PBEsol on r2SCAN geometries predicts that an excess Mo atom in non-crystalline GeSe₂ (EF halfway between the valence and conduction band edges) (remark: not checked against measurements; a learned potential made the glass; no lower charge was tried; the guest binds to a flaw of the glass in some cells) has a preferred charge state of 0.00 e.
HSE06 on r2SCAN geometries predicts that C dopant on the As sublattice at the Ga-core Lomer dislocation (pure edge) in GaAs (gallium monoarsenide) [F4̄3m] (Burgers vector 1/2⟨110⟩, line along ⟨110⟩, glide plane (001), core structure: 5/7 ring, one defect per 16.0 Å of line) (remark: not checked against measurements; the crystal between the cell's cores is strongly sheared) has a stable q (core site, EF 47% of the way from VBM to CBM) of -1 e and a most stable charge state in the bulk with the Fermi level 47% of the way up the gap of -1 e.
HSE06 on r2SCAN geometries gives titanium replacing silicon at the carbon-core 90° Shockley partial basal dislocation in SiC (carborundum) [P6₃mc] (4H polytype, Burgers vector 1/3⟨1-100⟩, line along ⟨11-20⟩, glide plane (0001), core structure: glide set, with the single-period reconstruction, one defect per 12.3 Å of line) (remark: not checked against measurements) a thermodynamically stable defect charge state at the core, midgap Fermi level of 0.00 e, a ground-state charge of the defect in bulk material away from the dislocation, EF at the middle of the band gap of 0.00 e, a Fermi level above the bulk VBM at which the defect at the core changes between charge states 0 and -1 of 2.36 eV, a Fermi level above the bulk VBM at which the defect at the core changes between charge states -1 and -2 of 2.47 eV and a 0/-1 charge-state transition energy in the bulk crystal, away from the dislocation, referenced to the bulk valence band edge of 3.00 eV.
r2SCAN predicts that an isolated Sn atom dissolved in a-SiOₓ of composition x = 1.5 (EF halfway between the valence and conduction band edges) (remark: not checked against measurements; the glass is a bond-switching model; no lower charge was tried) has a preferred charge state of 0.00 e.